With DFT (LDA), we obtain for cubic rubidium selenide an electron effective mass of 0.29 m_0. Calculations on TaSbO5 (I4mm) with DFT-PBEsol yield an electron effective mass of 0.94 m_0. With LDA+SOC, we obtain for 4H-germanium carbide (P63mc, #186) (+1% biaxial strain in the (0001) plane) an electron effective mass of 0.35 m_0. With DFT-r2SCAN, we obtain for ordered Si0.75Ge0.25O2 (Pmmm, #47) an electron effective mass of 0.45 m_0.